Simulation summary

compound  case  method  remark  out-of-plane electric field in the film (negative if it opposes the polarization) [MV/cm]
wurtzite-phase Ga0.67Sc0.33N (0001) layer between two grounded N-terminated VN (111) contacts  monodomain ordered-alloy ferroelectric (zigzag minority-cation chains) 8 cation layers thick, B1 VN constrained to its in-plane lattice, abrupt interfaces  PBEsol on r2SCAN+rVV10 geometries  not checked against measurements; an electrode reconstructed  -1.8
short-circuited Ru(0001)/Pca2_1-Hf0.5Zr0.5O2(111)/Ru(0001) heterostructure  6 cation planes thick, ordered alloy, hcp Ru strained to fit the film, abrupt single-domain model, polarization counted from cubic fluorite, with In in place of all the outermost cations and 1/2 O removed for each outermost cation at its top interface, polarized toward the top interface  PBEsol on r2SCAN+rVV10 geometries  not checked against measurements  6.5